Ti<sub>2</sub>AlN [#194], (0001) cleavage, MAX-phase structure, cut between atomic planes 2.24 Å apart, with Ti outermost on one side and Al on the other by DFT-r2SCAN (remark: r2SCAN probably overstates the clean faces' magnetism) -> traction (at a rigid opening of 0.15 Å) 13.1 GPa, traction (at a rigid opening of 0.3 Å) 21.6 GPa, traction (at a rigid opening of 0.45 Å) 26.4 GPa, traction (at a rigid opening of 0.6 Å) 28.6 GPa, traction (at a rigid opening of 0.7 Å) 29.0 GPa, traction (at a rigid opening of 0.8 Å) 28.6 GPa
the aqueous cleavage of the Si-Si bond of SiH3-SiH3 (a cluster model of silicon) by F⁻, 4 further explicit waters, etchant at 1 mol/L, associative path by LC-ωPBE-D3(BJ)/SMD//B3LYP-D4 (remark: this method missed its lab check) -> Gibbs energy of the reactant complex relative to the separated reactants (25 °C) 27.2 kJ/mol, Gibbs energy of the first transition state relative to the separated reactants (Si-F forms, 25 °C) 66.7 kJ/mol, Gibbs energy of the first intermediate relative to the separated reactants (adduct, 25 °C) 57.6 kJ/mol, Gibbs energy of the second intermediate relative to the separated reactants (with the bond broken and a new group on the center, 25 °C) 98.7 kJ/mol, Gibbs energy of the third intermediate relative to the separated reactants (with the bond broken and a new group on the center, 25 °C) 96.7 kJ/mol, Gibbs energy of the fourth transition state relative to the separated reactants (H transfer, 25 °C) 95.1 kJ/mol
reaction AlH2(N(CH3)3)* → AlH2* + N(CH3)3* on Al/Cu-terminated η2-CuAl(001) (axes b < c < a) by rev-vdW-DF2 (remark: this method missed its lab check) -> activation barrier from the adsorbed reactant 0.81 eV
t-ZrO<sub>2</sub> (112) slab in vacuum (P42/nmc, 8 cation layers), indexed on a 3.6 × 3.6 × 5.2 Å cell, with 3 HF taken up on each face per 37 Å² cell by r2SCAN+rVV10 (remark: not checked against measurements; the bare film is only metastable; it may have no barrier to the lower form; sensitive to the arrangement of H; only metastable) -> change in ionisation energy from the bare film (from the bulk band edge, mean of both faces) 0.90 eV
4H-SiC(0001):H (1 H per top Si), etch step (*C)3Si• + F2(g) → (*C)3SiF + F(g) (the dangling bond taking F from F2), 0.98 nm² cell by rev-vdW-DF2//r2SCAN+rVV10 (remark: not checked against measurements; on the hexagonally stacked one of this polytype's two terraces; other bonds change too) -> reaction energy (from the separated reactants to the separated products) -4.41 eV, reaction energy (from the separated reactants to the adsorbed products, before desorption) -6.87 eV, desorption energy of the gaseous product 2.47 eV
inward diffusion of N at the Al-terminated gamma-TiAl(110) surface, indices of the four-atom cell, 1.5 N atoms/nm², from its most stable site on the surface to that up to 2.15 Å deep by rev-vdW-DF2 + harmonic transition-state theory (remark: not checked against measurements) -> log10 of the rate constant in s⁻¹ (200 °C) -3.8, log10 of the rate constant in s⁻¹ (300 °C) -0.9, log10 of the rate constant in s⁻¹ (400 °C) 1.2
gaseous As(OH)3, name: trihydroxyarsine by binary-encounter-Bethe (BEB) theory on G0W0 levels//ωB97X-D3(BJ) (remark: not checked against measurements) -> electron energy at the peak of the ionization cross section 86 eV
Fe replacing Ga, plus added H, near the interface of an amorphous SiO<sub>2</sub> layer on amorphous InGaZnO<sub>4</sub>, 2.6 Å into the amorphous InGaZnO4 from interface 1 by HISS (remark: one site in one model; the glass itself may hold the carrier; not checked against measurements) -> transition level above valence band of amorphous InGaZnO4 (+1/0) 3.36 eV
H-saturated Si(100)-(2×1) dimer surface, one H per dimer atom, reaction Si-H* + Co(iPr-amd)2 → Si-Co(iPr-amd)* + HiPr-amd (ligand exchange on a hydrogen-ended surface; iPr-amd = N,N'-diisopropylacetamidinato), 1.18 nm² cell by r2SCAN+rVV10 (remark: not checked against measurements; crowded by its periodic images) -> activation barrier (from the adsorbed state) 0.62 eV, reverse barrier (from the adsorbed products) 0.86 eV
Nb<sub>2</sub>N (niobium subnitride) [#162], interstitial carbon (C<sub>i</sub>), C takes a site of N and pushes that atom out, under 1 bar each of CH4 and H2, if no compound forms by r2SCAN+rVV10 on rescaled r2SCAN geometries (remark: not checked against measurements; the lowest interstitial has a host atom off its site, which may take a high barrier to reach; in the undisturbed crystal it would dissolve less, bind to vacancies more strongly and perhaps move faster; beyond the dilute limit, so only a formal value) -> log10 of the solubility in C atoms per host atom (100 °C) 2.4, log10 of the solubility in C atoms per host atom (400 °C) 3.7, log10 of the solubility in C atoms per host atom (800 °C) 4.6
one Zn adatom on a θ-TaN(0001) slab whose next N layer is wholly NH by transition-state theory on rev-vdW-DF2 (remark: the same calculation in r2SCAN+rVV10 missed its lab check on barriers; an idealized termination; the prefactor is assumed, and may be tenfold off; only a scale, as the barrier is under 3 kT) -> rate per path of hopping in the easiest direction (25 °C) 4.2e+12 s⁻¹, rate per path of hopping in the easiest direction (100 °C) 5.7e+12 s⁻¹, rate per path of hopping in the easiest direction (250 °C) 8.7e+12 s⁻¹, rate per path of hopping in the easiest direction (400 °C) 1.2e+13 s⁻¹
baddeleyite-type hafnium(IV) oxide, interstitial rhodium (Rh<sub>i</sub>), charge 0, spin 1/2, about C1 symmetry, nucleus: O with 3 Hf at 2.09 to 2.23 Å and 1 Rh at 2.11 Å, 2.11 Å from the atom with the most spin by r2SCAN on HSE06 geometries (remark: this charge is never the stable one) -> quadrupole coupling eQVzz/h of ¹⁷O -2.82 MHz, net spin on the atom (in its Voronoi cell) 0.060 electrons